First-principles data

the BeLi6I8(110) surface (#225) was studied in r²SCAN (remark: perhaps lowered by a distortion), where its surface energy equals 0.09 J/m2.
Ti5MoAl2 (I4/mmm) was studied in a learned potential, where its height above the crystal of the lowest other structure that a search finds, as a learned potential, and not DFT, relaxes both equals -39 meV per atom.
Within r²SCAN, CuBa5C2O2 (#12) is found to have a formation energy of -1.10 eV/atom.
Be8Co2MgSi (#160) was studied in r²SCAN, where its shear modulus equals 156 GPa and its Young's modulus equals 346 GPa.
Ca9Ni24H29 (Cmmm) was studied in r²SCAN, where its density equals 5.23 g/cm³, its energy above competing phases equals 31 meV/atom and its cohesive energy equals 3.54 eV/atom.
RuBiF7 (#87) was studied in r²SCAN+rVV10, where its density equals 5.62 g/cm³, its energy above competing phases equals 118 meV/atom and its cohesive energy equals 3.87 eV/atom.
Within r²SCAN, PtZnBaTe3 (#31) is found to have a calculated least direct gap of 1.06 eV.
MgTiB2O6 (#148) was studied in r²SCAN, where its bulk modulus equals 158 GPa.